CuReBr₆ (C2/m)
functional: HSE06 hybrid DFT
calculated Eg (direct): 0.87 eV

Rb₂PaPu₂Se₆ (C2/m)
functional: HSE06 hybrid DFT
calculated Eg (direct): 2.23 eV

Rb₂(HTe)(SeH) (Pm)
functional: HSE06 hybrid DFT
calculated Eg (direct): 3.49 eV
calculated band gap with SOC: 3.26 eV
calculated smallest direct gap including spin–orbit coupling (SOC): 3.26 eV

C₂₄H₂₈N₄O₁₄ (P1)
functional: HSE06 hybrid DFT
calculated Eg (direct): 2.73 eV
calculated band gap with SOC: 2.62 eV

C₁₀H₁₄O₃Se (P1̄)
functional: HSE06 hybrid DFT
calculated Eg (direct): 4.76 eV
calculated band gap with SOC: 4.70 eV

Li₈IrO₆ (R3̄)
functional: HSE06 hybrid DFT
calculated Eg (direct): 1.62 eV

KLiTiSe₃ (C2/c)
functional: HSE06 hybrid DFT
calculated Eg (direct): 1.51 eV
calculated band gap with SOC: 1.51 eV

NH4Eu(SO4)2 (P21/c)
functional: HSE06 hybrid DFT
calculated Eg (direct): 2.84 eV

BaBiTe2F (P4/nmm)
functional: r²SCAN+rVV10
calculated Eg (direct): 0.89 eV
calculated band gap with SOC: 0.07 eV

NiCm₆Si₂S₁₄ (P3)
functional: HSE06 hybrid DFT
calculated Eg (direct): 2.95 eV
calculated band gap with SOC: 2.90 eV

hafnium pyrophosphate (Pnnm)
functional: r2SCAN meta-GGA
calculated Eg (direct): 5.58 eV
calculated band gap with SOC: 5.53 eV

Li₂Pb₂O₃ (P2₁/c)
functional: HSE06 hybrid DFT
calculated Eg (direct): 3.20 eV
calculated band gap with SOC: 2.85 eV
calculated smallest direct gap including spin–orbit coupling (SOC): 3.11 eV